Calculated properties

| Formula | System | Method | Remark | Result |
|---|---|---|---|---|
| clean TiN(100) | reaction CCTBA → Co2(CO)5(C6H10)* + CO* (CCTBA = dicobalt hexacarbonyl tert-butylacetylene) at a full inhibitor layer of aniline (bound by aniline → C6H6N* + ½ H2; 4.5 per nm²), 1.78 nm² cell, gas at 10 Pa | transition-state theory on r²SCAN+rVV10 | not checked against measurements; from a constrained structure, not a true saddle; with estimated vibrations | Arrhenius activation energy at 250 °C, relative to the adsorbed state 5.06 eV; base-10 logarithm of the Arrhenius A factor for reaction from the adsorbed precursor state in s⁻¹ at 250 °C 12.9; log10 of the surface reaction rate constant relative to the adsorbed state, k in s⁻¹, T = 250 °C -35.8; log10 of the reaction probability at 250 °C -49.8 |
| OH-terminated monoclinic HfO2(-111) (2.3 terminal and 2.3 bridging OH nm⁻²) | reaction Ru(tmm)(CO)3 → Ru(tmm)(CO)2* + CO (Ru(tmm)(CO)3 = tricarbonyl(trimethylenemethane)ruthenium), 1.31 nm² cell, gas at 10 Pa | transition-state theory on optB88-vdW//r²SCAN+rVV10 | r2SCAN+rVV10 missed its lab check on sticking probabilities | Arrhenius activation energy at 250 °C, relative to the adsorbed state 1.39 eV; log10 of the surface reaction rate constant relative to the adsorbed state, k in s⁻¹, T = 250 °C -0.3; base-10 logarithm of the reverse rate coefficient in s⁻¹ at 250 °C 10.2; log10 of the reaction probability at 250 °C -10.5 |
| methylated a-SiO2 slab modeling SiOCH, bearing 2.8 Si-CH3 groups and 1.4 OH groups per nm² | reaction O-H* + NiCp2 → O-Ni(C5H5)* + CpH (NiCp2 = bis(cyclopentadienyl)nickel), 1.45 nm² cell, gas at 10 Pa | transition-state theory on optB88-vdW//r²SCAN+rVV10 | r2SCAN+rVV10 missed its lab check on sticking probabilities; one patch of a glass that a learned potential made; the slab may have a lower form | Arrhenius activation energy at 250 °C, relative to the adsorbed state 0.70 eV; log10 of the surface reaction rate constant relative to the adsorbed state, k in s⁻¹, T = 250 °C 5.2; log10 of the reaction probability at 250 °C -4.7 |
| bare W(110) | reaction Ru(EtCp)2 → C14H17Ru* + H* (by C-H scission; Ru(EtCp)2 = bis(ethylcyclopentadienyl)ruthenium) at a full inhibitor layer of aniline (bound by aniline → C6H6N* + ½ H2; 2.7 per nm²), 1.48 nm² cell, gas at 10 Pa | transition-state theory on optB88-vdW//r²SCAN+rVV10 | not checked against measurements; the inhibitors move aside, over an unknown barrier; with estimated vibrations | Arrhenius activation energy at 250 °C, relative to the adsorbed state 1.52 eV; log10 of the surface reaction rate constant relative to the adsorbed state, k in s⁻¹, T = 250 °C -2.0; base-10 logarithm of the reverse rate coefficient in s⁻¹ at 250 °C 3.7; log10 of the reaction probability at 250 °C -10.0 |
| bare Ru(0001) | reaction Ru(EtCp)2 → C14H17Ru* + H* (by C-H scission; Ru(EtCp)2 = bis(ethylcyclopentadienyl)ruthenium) at a full inhibitor layer of pinacolborane (bound by HBpin → BC6H12O2* + ½ H2; 2.5 per nm²), less one molecule per cell,, 1.57 nm² cell, gas at 10 Pa | transition-state theory on rev-vdW-DF2//r²SCAN+rVV10 | not checked against measurements; an unconfirmed saddle; with estimated vibrations | Arrhenius activation energy at 250 °C, relative to the adsorbed state 0.10 eV; log10 of the surface reaction rate constant relative to the adsorbed state, k in s⁻¹, T = 250 °C 12.2; log10 of the reaction probability at 250 °C -1.6 |
| clean Cu(111) surface | reaction Ru(tmm)(CO)3 → Ru(tmm)(CO)2* + CO* (Ru(tmm)(CO)3 = tricarbonyl(trimethylenemethane)ruthenium) at a full inhibitor layer of 1-hexene (bound by BuCHCH2 → C6H11* + ½ H2; 2.7 per nm²), 1.48 nm² cell, gas at 10 Pa | transition-state theory on optB88-vdW//r²SCAN+rVV10 | not checked against measurements; from a constrained structure, not a true saddle; the inhibitors move aside, over an unknown barrier; the top may be a constrained point on the way into the layer; with estimated vibrations | Arrhenius activation energy at 250 °C, relative to the adsorbed state 1.16 eV; log10 of the surface reaction rate constant relative to the adsorbed state, k in s⁻¹, T = 250 °C 0.9; base-10 logarithm of the reverse rate coefficient in s⁻¹ at 250 °C 7.0; log10 of the forward rate per site in s⁻¹ at 250 °C, ignoring the reverse reaction -4.8 |